When Ge1 Ru2 Zr1 (Fm3̄m) is calculated with DFT-HSE06, the computed band gap is 0.65 eV.
We ran DFT-HSE06 on Al2 Be2 C1 Se3 (P4̄m2) and found that its computed band gap is 1.60 eV.
When Al1 Au1 O2 (P4₂/mmc) is calculated with DFT-HSE06, the computed band gap is 2.07 eV.
When TcIrSi3 (Pna21) is calculated with DFT-HSE06, the computed band gap is 0.91 eV.
We ran DFT-r2SCAN on PaBi (R-3m) and found that its computed band gap is 0.00 eV.
When Mo1 N1 Zr5 (Fd3̄m) is calculated with DFT-PBEsol, the computed band gap is 0.00 eV.
When Ga1 S1 Si1 (R3̄m) is calculated with DFT-HSE06, the computed band gap is 1.87 eV.
We ran evGW0 on As1 Sb1 Se3 (R3m) and found that its computed band gap is 0.67 eV.
When Bi2OF4 (P21/m) is calculated with DFT-HSE06, the computed band gap is 4.67 eV.
When Cd4GeTeS5 (Cc) is calculated with DFT-HSE06, the computed band gap is 2.44 eV.
When Al1 Co1 O4 Zn1 (Imma) is calculated with DFT-r2SCAN, the computed band gap is 1.72 eV.
When PbTa2O6 (C2/c) is calculated with DFT-HSE06, the computed band gap is 4.45 eV.
We ran G0W0 with spin-orbit coupling on tetragonal BaTiO3 (P4mm) and found that its computed band gap is 3.52 eV. Experimentally, it has a band gap of 3.2 eV (tetragonal, approximate).
We ran r2SCAN+rVV10 on CH₂O₂F₂·HF (P1̄) and found that its computed band gap is 7.69 eV.
We ran r2SCAN+rVV10 on Ca2 N1 Na2 (P3̄m1) and found that its computed band gap is 0.00 eV.
When LiAlSiS4 (Pc) is calculated with DFT-HSE06, the computed band gap is 4.52 eV.